Crystal, Case, Method, Remark, Minimum Ni-Cu internuclear distance [angstrom], Bader partial charge on the Ni solute [e], Solute-induced expansion normal to the boundary (relative to the clean boundary) [angstrom]
Ni at the Σ9 (111)/(-1-15)[1-10] asymmetric tilt grain boundary in fcc Cu, "sitting substitutionally on Cu positions, solute excess counted as 1.0 solute atoms per nm²", r2SCAN, a lower structure may exist; the solute's site lies off the boundary plane, 2.40, -0.11, 0.00